DFT results

GaAlAsSb in R3m, neutral Ga vacancy, 28-atom cell by DFT (PBE) (remark: doubtful) => cell spin magnetic moment 0.251 Bohr magnetons, highest spin moment of any atom 0.040 Bohr magnetons
Mg2SnGeO6 in R3, neutral Sn vacancy, 40-atom cell by DFT (PBE) => cell spin magnetic moment 4 Bohr magnetons, highest spin moment of any atom 0.364 Bohr magnetons
K2PdCl4 in P4/mmm, potassium-site strontium, 1 in 8 by DFT-LDA (remark: doubtful) => cell spin magnetic moment 0.009 Bohr magnetons, highest spin moment of any atom 0.001 Bohr magnetons
RbTmS2 in R-3m, neutral thulium monovacancy, 28-atom cell by DFT (PBEsol) (remark: doubtful) => cell spin magnetic moment 14.14 Bohr magnetons, highest spin moment of any atom 1.678 Bohr magnetons
MgCdZn2O4 in Pm, zinc-site copper (site 1 of 2), 25% Cu by TPSS => cell spin magnetic moment 1 Bohr magnetons, highest spin moment of any atom 0.597 Bohr magnetons
TiSiC2 in P1, neutral carbon monovacancy (site 7 of 8), 48-atom cell by r2SCAN meta-GGA (remark: doubtful: the moment doesn't fit the electron count, so bands are partly filled on this k-mesh) => cell spin magnetic moment 1.75 Bohr magnetons, highest spin moment of any atom 0.183 Bohr magnetons
LiF in Fm-3m, neutral Li vacancy, 32-atom cell by r2SCAN meta-GGA => cell spin magnetic moment 1 Bohr magnetons, highest spin moment of any atom 0.091 Bohr magnetons
Cd3SeTe2 in P3m1, neutral cadmium monovacancy (next to 3 Se and 1 Te), 24-atom cell by PBE+D3 (remark: doubtful: the moment doesn't fit the electron count, so bands are partly filled on this k-mesh) => cell spin magnetic moment 0.846 Bohr magnetons, highest spin moment of any atom 0.148 Bohr magnetons
GaAl2PAs2 in P3m1, neutral arsenic monovacancy (next to 4 Al), 24-atom cell by HSE06+D3(BJ) (remark: doubtful) => cell spin magnetic moment 0.500 Bohr magnetons, highest spin moment of any atom 0.038 Bohr magnetons
Sn3N4 in P31c, neutral nitrogen monovacancy (site 4 of 4), 28-atom cell by WC (remark: doubtful) => cell spin magnetic moment 0.001 Bohr magnetons, highest spin moment of any atom 0.000 Bohr magnetons
defect chalcopyrite CdAl2S4 in I-4, neutral aluminum monovacancy (site 1 of 2), 35-atom cell by DFT (PBE) => cell spin magnetic moment 1 Bohr magnetons, highest spin moment of any atom 0.207 Bohr magnetons
LuScSi2O7 in C2, oxygen-site fluorine (site 3 of 4), 1 in 21 by RPBE => cell spin magnetic moment 1 Bohr magnetons, highest spin moment of any atom 0.364 Bohr magnetons